Computed values

| crystal | symmetry | system | theory | remark | result |
|---|---|---|---|---|---|
| cubic yttrium oxide | - | Si$_{Y}$-Zr$_{Y}$, charge 0, on the Y site with 6 O at 2.25 to 2.33 Å, atom: O with 1 Zr at 2.06 Å and 2 Y at 2.18 to 2.20 Å, 2.1 Å from the defect | PBEsol ΔSCF on r2SCAN geometries | such values missed their lab check | O 1s XPS chemical shift relative to the defect-free host -0.35 eV |
| amorphous In-Ga-Zn oxide (In:Ga:Zn = 2:3:1) | - | O atom (neighbours In at 2.08 Å (which has 5 O), In at 2.08 Å (6 O), Zn at 2.15 Å (5 O), In at 2.50 Å (5 O); 3.76 Å from the defect) at an O vacancy (charge 0; the missing O was bonded to 3 In and 1 Ga; nearest metals In at 1.7 Å, In at 2.3 Å, Ga at 2.5 Å, Ga at 2.8 Å and In at 2.8 Å) | r2SCAN ΔSCF | not checked against measurements; a learned potential made the glass | XPS chemical shift ΔE$_{b}$ of the O 1s level relative to its mean in the defect-free film -0.90 eV |
| alpha-alumina | R$\bar{3}$c | C$_{Al}$-Ca$_{Al}$, charge -2, atom: O with 1 C at 1.32 Å, 2 Al at 1.94 to 2.11 Å and 1 Ca at 2.14 Å, 1.3 Å from the defect | HSE06 ΔSCF on r2SCAN geometries | such values missed their lab check | O 1s XPS chemical shift relative to the defect-free host 0.81 eV |
| Ge(001)–Al$_{2}$O$_{3}$ interface | - | O atom (bonded to 1 Ge at 1.84 Å and 2 Al at 1.85 to 1.92 Å; 1.8 Å from the defect's centre; 1.5 Å into the amorphous Al2O3 from the interface) at a Ge dangling bond (backed by three Ge) (charge +1; 0.3 Å into the Ge from the interface) in a stack | r2SCAN ΔSCF on HSE06 geometries | atoms' shifts narrowly missed their lab check; one small model of the interface; includes a wider rearrangement of the stack | ΔBE(O 1s) vs. the interior mean of defect-free amorphous Al$_{2}$O$_{3}$ 0.06 eV |